## amorphous In-Ga-Zn-O (In:Ga:Zn = 3:1:1), O atom (of a hydroxyl; neighbours In at 2.10 Å (which has 6 O), In at 2.11 Å (5 O), In at 2.25 Å (6 O); H at 0.991 Å; 0.99 Å from the defect) at interstitial H (charge +1; as a hydroxyl; nearest metals In at 2.3 Å, In at 2.6 Å, In at 2.7 Å, In at 2.9 Å and In at 3.3 Å)
HSE06 ΔSCF on r²SCAN geometries results
remark: a learned potential made the glass; includes a lasting rearrangement of the glass; without the cell's charged background, about 0.2 eV higher per unit of positive charge
O 1s core-level shift (CLS) from the mean O binding energy in the pristine film: 1.36 eV

## decomposition of CH3OH* into CH2OH* and H* over Ir(211) with MeCp preadsorbed at 1.6 × 10¹⁴ cm⁻², cell cross-section 1.82 nm^2
r²SCAN+rVV10//rev-vdW-DF2 results
remark: the same calculation in rev-vdW-DF2 missed its lab check on clean surfaces' barriers; the clean surface's cell may differ in width
transition-state energy relative to that on the clean surface, both referenced to the gas phase: 0.26 eV

## reaction O2* → 2 O* on Al/Cu-terminated θ-CuAl2(101)
optB88-vdW//rev-vdW-DF2 results
remark: the same calculation in rev-vdW-DF2 missed its lab check; it probably has a faster way to split
Ea from the adsorbed reactant: 0.03 eV
ETS − E(gas-phase reactant): -3.19 eV

## hydroxylated (001) surface of monoclinic HfO2 with 7.6 bridging OH groups per nm², band of the O-H stretch of hydrogen-bonded OH bonded to two Hf (4 modes per cell), supercell cross-section 1.1 nm²
rev-vdW-DF2 results
remark: not checked against measurements
IIR per cell (E ⊥ surface): 12 km/mol

## polar orthorhombic HfO2 (space group Pca2_1) with 3.12% of the cations replaced by Ba and 6.25% by Ta, zero stress, single Hf29Ta2BaO64 SQS cell, homogeneous polarization switching with polar and spacer layers interchanged
GGA-PBEsol results
remark: the same calculation in r2SCAN+rVV10 missed its lab check; real films switch at far lower fields
intrinsic coercive field from max. dE/dP along the path, forward switching: 13.4 MV/cm
backward intrinsic coercive field (maximum-slope estimate from the switching path): 11.5 MV/cm

## the reaction CH2CHCC* → CHCHCC* + H* on Rh(100)
optB88-vdW//rev-vdW-DF2 results
remark: not checked against measurements
reaction energy at infinite separation of the adsorbed species: -0.02 eV

## surface-hydroxylated α-Al2O3(0001) with bridge-bonded OH at an areal density of 15.3 nm⁻², band of the bend of OH bonded to two Al and Ti (the 2nd highest in wavenumber of 4 such; one mode per cell) at the reacting site after the step O-SiMe3* + TiCl4 → O-TiCl3* + SiMe3Cl (earlier: SiMe3(NMe2) binds at O-H and loses NMe2 as HNMe2), supercell cross-section 1.4 nm²
r²SCAN+rVV10 results
remark: not checked against measurements; the product may have lower forms
IIR per cell (E ⊥ surface): 49 km/mol

## amorphous phase of TiSi2O6, one CH4 molecule, lowest-energy site in one cell, centered 2.75 Å from the nearest atom of the pristine glass, shortest contact H–O 2.48 Å
PBE0-D3(BJ) on r²SCAN+rVV10 geometries results
remark: not checked against measurements; a learned potential made the glass; bonds of the glass change; counted from a lower form of the glass
binding energy of the dissolved species in the host (free gas as zero, negative if bound): 0.01 eV